Simulation summary

r²SCAN run on AgHgF₂ [I4/mmm, no. 139] finished: density = 8.91 g/cm^3, E_compound − E_competing phases = 45 meV atom⁻¹, E_coh = 2.49 eV per atom
r²SCAN run on Ag₂GeO₃ [Cmc2₁, no. 36] finished: density = 6.51 g/cm^3, E_compound − E_competing phases = 43 meV atom⁻¹
r²SCAN run on Sr₂AuTl [Fm3̄m, no. 225] finished: modulus of rigidity = 15 GPa, modulus of elasticity = 41 GPa
HSE run on KRuO₃ [R3̄, no. 148] finished: average volume per atom = 14.5 A^3/atom